Calculated properties

- GaN, Ga vacancy next to Mg replacing Ga (VGa–MgGa), overall spin moment 0 μB when the defect charge is 0, 1 μB when it is -1, metastable arrangement when it is -1: HISS (remark: such barriers missed their lab check, and real ones can be far lower) electron capture barrier Eb (classical, CCD, initial charge state q = 0) 0.13 eV, Marcus electron-capture barrier, q = 0 0.10 eV, Marcus-theory energy barrier to hole capture, initial charge -1 0.27 eV
- InGaZnO4 (P2/m), W replacing In next to Hf replacing In (WIn–HfIn), ordered cation sublattice, on the In site of 6 O neighbours (2.19 Å mean bond length) and the In site of 6 O neighbours (2.19 Å mean bond length), net spin 1 μB at +3, 2 μB at +2, in a metastable state at +2: HISS (remark: the pair isn't bound at some charges; such barriers missed their lab check, and real ones can be far lower) electron capture barrier Eb (classical, CCD, initial charge state q = +3) 0.00 eV, Marcus electron-capture barrier, q = +3 0.00 eV, Marcus-theory energy barrier to hole capture, initial charge +2 0.75 eV
- theta-Al2O3, N replacing O (NO), O site, CN = 4 (Al), d_avg = 1.93 Å, M = 1 μB (q = 0), 0 μB (q = -1), metastable at q = 0: HISS (remark: from an extrapolated curve; such barriers missed their lab check, and real ones can be far lower) classical hole trapping barrier from configuration-coordinate potential energy curves, defect charge -1 before capture 0.19 eV
- 4H-SiC (P63mc), Al on C's site, on the hexagonal site of C, net spin 1 μB at charge 0 and 0 μB at charge -1, in a metastable form at charge -1: DD-r2SCAN (remark: the same atoms are lower as another defect; from an extrapolated curve; such barriers missed their lab check, and real ones can be far lower) classical hole trapping barrier from configuration-coordinate potential energy curves, defect charge -1 before capture 2.22 eV
- monoclinic HfO2 (P21/c), In on Hf's site next to interstitial H, net spin 1 μB at charge +1 and 0 μB at charge 0: HSE06 (remark: such barriers missed their lab check, and real ones can be far lower) electron capture barrier Eb (classical, CCD, initial charge state q = +1) 1.68 eV
- cubic Y2O3 (Ia-3), Sc on Y's site, on the Y site with 6 O neighbours at a mean 2.28 Å, net spin 0 μB at charge 0 and 1 μB at charge -1: HSE06 (remark: from an extrapolated curve; such barriers missed their lab check, and real ones can be far lower) electron capture barrier Eb (classical, CCD, initial charge state q = 0) 0.22 eV, Marcus electron-capture barrier, q = 0 0.22 eV
- bixbyite Sc2O3, N replacing O (NO), total magnetization (μB): 0 for q = +1, 1 for q = 0: r2SCAN (remark: a lower electronic state was found; the carrier changes its orbital on the way; one vibration describes it poorly; such barriers missed their lab check, and real ones can be far lower) classical hole trapping barrier from configuration-coordinate potential energy curves, defect charge 0 before capture 0.24 eV
- rutile (TiO2), Ru replacing Ti (RuTi), total magnetization (μB): 1 for q = +3, 2 for q = +2: HISS (remark: the carrier changes its orbital on the way; depends on the cell's size; from an extrapolated curve; such barriers missed their lab check, and real ones can be far lower) electron capture barrier Eb (classical, CCD, initial charge state q = +3) 2.40 eV
- bixbyite In2O3, Re replacing In (ReIn), 6-fold O-coordinated In site, mean distance 2.19 Å, total magnetic moment 0 μB for q = +4 and 1 μB for q = +3: DD-r2SCAN (remark: such barriers missed their lab check, and real ones can be far lower) electron capture barrier Eb (classical, CCD, initial charge state q = +4) 0.86 eV, Marcus electron-capture barrier, q = +4 0.86 eV
- Si, N interstitial next to Bi on a lattice site (N_i–Bi_Si), total magnetization (μB): 1 for q = +1, 0 for q = 0: r2SCAN (remark: such barriers missed their lab check, and real ones can be far lower) classical hole trapping barrier from configuration-coordinate potential energy curves, defect charge 0 before capture 0.01 eV, Marcus-theory energy barrier to hole capture, initial charge 0 0.02 eV
- tetragonal SrTiO3 (I4/mcm), Rh replacing Ti (RhTi), total magnetization (μB): 2 for q = +1, 1 for q = 0: HISS (remark: depends on the cell's size; may include a distortion of the host itself; from an extrapolated curve; such barriers missed their lab check, and real ones can be far lower) electron capture barrier Eb (classical, CCD, initial charge state q = +1) 1.00 eV, classical hole trapping barrier from configuration-coordinate potential energy curves, defect charge 0 before capture 0.01 eV
- AlN, K replacing Al (KAl), total magnetization (μB): 1 for q = -1, 0 for q = -2: r2SCAN (remark: such barriers missed their lab check, and real ones can be far lower) electron capture barrier Eb (classical, CCD, initial charge state q = -1) 1.60 eV
- ordered Hf0.5Zr0.5O2 (Pc), Ti replacing Hf (TiHf), total magnetization (μB): 2 for q = +2, 1 for q = +1: r2SCAN (remark: the same atoms are lower as another defect; one charge would lose its carrier to a band; the host also self-traps holes; from an extrapolated curve; such barriers missed their lab check, and real ones can be far lower) classical hole trapping barrier from configuration-coordinate potential energy curves, defect charge +1 before capture 0.35 eV, Marcus-theory energy barrier to hole capture, initial charge +1 0.36 eV
- quartz (SiO2) (P3221), O vacancy next to F replacing O (VO–FO), overall spin moment 1 μB when the defect charge is 0, 0 μB when it is -1, metastable arrangement when it is 0: HSE06 (remark: it has rearranged away from the named sites; one vibration describes it poorly; from an extrapolated curve; such barriers missed their lab check, and real ones can be far lower) classical hole trapping barrier from configuration-coordinate potential energy curves, defect charge -1 before capture 1.04 eV
- AlAs, As vacancy (VAs), total magnetization (μB): 0 for q = +1, 1 for q = 0: r2SCAN (remark: one charge is never the lowest (negative U); the carrier changes its orbital on the way; from an extrapolated curve; such barriers missed their lab check, and real ones can be far lower) electron capture barrier Eb (classical, CCD, initial charge state q = +1) 0.02 eV, classical hole trapping barrier from configuration-coordinate potential energy curves, defect charge 0 before capture 0.20 eV
- sphalerite (ZnS), P replacing S (PS), total magnetization (μB): 1 for q = 0, 0 for q = -1: r2SCAN (remark: from an extrapolated curve; such barriers missed their lab check, and real ones can be far lower) classical hole trapping barrier from configuration-coordinate potential energy curves, defect charge -1 before capture 0.06 eV, Marcus-theory energy barrier to hole capture, initial charge -1 0.03 eV